HISS predicts that rhenium at the tantalum position (Re$_\text{Ta}$) (site 2 of 2) in SrTa$_{2}$V$_{2}$O$_{11}$ in Cm (1 of 4 replaced) has a calculated occupied-unoccupied gap of 1.789 eV, a total spin moment per cell of 2 μB and a max. atomic spin moment m$_{s}$ of 1.015 μB.
HSE06 gives mercury at the indium position (Hg$_\text{In}$) (site 4 of 7) in In$_{7}$GaAs$_{6}$Sb$_{2}$ in Pm (with 7.14% mercury) a calculated occupied-unoccupied gap of 0.000 eV.